BLYP gives monoclinic Pt2RuNiSi4 (Pm) a density of states within about 0.2 eV of the Fermi level of 0.385 states/eV per atom.

PBEsol+DMFT gives hexagonal CaPdP (P63/mmc) ((10-10) plane strained biaxially by +2%, remaining dimensions unchanged) a theoretical band gap of 0.0 eV.

r2SCAN gives Ru7Pb3 (C2/m) a density of 13.49 g/cm³, a mean distance to the nearest neighbour of 2.635 Å, a lattice constant a of 13.13 Å, a lattice constant b of 4.594 Å, a lattice constant c of 5.576 Å and a β of the conventional cell of 103.4 °.

HSE06 predicts that orthorhombic Pb3SeTe2 (Pmmn) has a theoretical band gap of 0.9 eV.

r2SCAN predicts that monoclinic W2Co2NiRh (C2) (biaxially strained by -0.8% in the (001) plane) has a theoretical band gap of 0.0 eV.

AM05 gives Sr2Cd3ZnGa4 (P-4m2) (remark: doubtful) a density of states within about 0.2 eV of the Fermi level of 0.342 states/eV per atom.

r2SCAN+rVV10 predicts that MnB2GeO6 (R-3) (spins ferromagnetic) has a net magnetic moment of 0.5 μB per atom.

PET-MAD-S 1.6 (machine-learned potential) gives tetragonal SrMg2InGe (I4mm) a volume of 26 Å³ per atom.

GAM gives cubic RhPt7 (Fm-3m) a formation energy of 0.0 eV per atom.

r2SCAN+SOC predicts that tetragonal Ir4Rh4Zn4Al3In (P-42m) (remark: doubtful: it includes the strain energy of another functional's geometry) has a formation energy of -0.6 eV per atom.

r2SCAN predicts that trigonal InAl2N2As (P3m1) has a formation energy of -0.9 eV per atom.

PET-MAD-S 1.6 (machine-learned potential) gives antiperovskite Lu3AlC (Pm-3m) a lowest optical phonon at the zone centre (negative if imaginary) of 90.91 cm⁻¹.

MACE-MPA-0 (machine-learned potential) predicts that InScAl2N4 (P3m1) has a lowest optical phonon at the zone centre (negative if imaginary) of 52.35 cm⁻¹.

PBEsol gives hexagonal MnAl2Sn (P63/mmc) a formation energy of 0.0 eV per atom.

PET-OMat-S (machine-learned potential) predicts that RhCo7 (P-6m2) (-2.4% biaxial strain in the (11-20) plane) has a volume of 11 Å³ per atom.

HSE06 predicts that tetragonal MnBiO4 (I41/amd) (magnetic configuration: parallel) has a largest spin moment on one atom of 1.857 μB.